Computed values

| compound | case | method | remark | shortest Cr-O distance from the solute [Å] | shortest Cr-Rh distance from the solute [Å] | Bader charge of the Cr solute [e] | Hirshfeld magnetic moment of the Cr solute [μB] | Voronoi volume of the Cr solute [Å³] |
|---|---|---|---|---|---|---|---|---|
| Cr at the coincidence interface of Rh(111) with O-terminated α-quartz SiO2(0001) | most stable site, one solute atom per 0.81 nm², matched at 13:4 surface cells, rotated by 13.9°, SiO2 strained by -1.5% and -1.5% | DFT (r2SCAN) | an idealized interface, with no sites tried inside the SiO2 | 1.90 | 2.43 | 1.57 | 2.94 | 11.5 |